{"compound": "Ag2Au6Si", "space_group": "P-62m, #189", "method": "r²SCAN", "ΔEf [eV per atom]": 0.02}
{"compound": "Rb2CuI3", "space_group": "C2/c, #15", "method": "r²SCAN+rVV10", "ΔEf [eV per atom]": -1.18}
{"compound": "VRh6Pd", "space_group": "P4/mmm", "method": "r²SCAN", "ΔEf [eV per atom]": -0.19}
{"compound": "CaTiAs2", "space_group": "R3m", "method": "r²SCAN", "ΔEf [eV per atom]": -1.12}